Computed values

| formula | symmetry | system | functional | result |
|---|---|---|---|---|
| TiNi4P2 | P42/mnm | compare: elements | DFT-PBEsol | V0 (PBEsol) 11.40 Å³ per atom; formation energy calculated with the PBEsol functional -0.781 eV per atom; largest atomic magnetic moment calculated with the PBEsol functional 0.00 μ_B |
| MgHfPd | P4/nmm | compare: mixture | DFT-PBEsol | V0 (PBEsol) 18.11 Å³ per atom; formation energy calculated with the PBEsol functional -0.532 eV per atom |
| Co5Ni3Al18 | Cm | compare: mixture | DFT-PBEsol | V0 (PBEsol) 13.58 Å³ per atom; formation energy calculated with the PBEsol functional -0.489 eV per atom |
| MnFe₂Ge₃ | Cmmm | compare: mixture | DFT-PBEsol | V0 (PBEsol) 14.04 Å³ per atom; formation energy calculated with the PBEsol functional -0.183 eV per atom; largest atomic magnetic moment calculated with the PBEsol functional 1.72 μ_B |